Within r2SCAN, tetragonal La2Co2AlSi in P4mm, #99 is found to have a volume of 21 Å³/atom.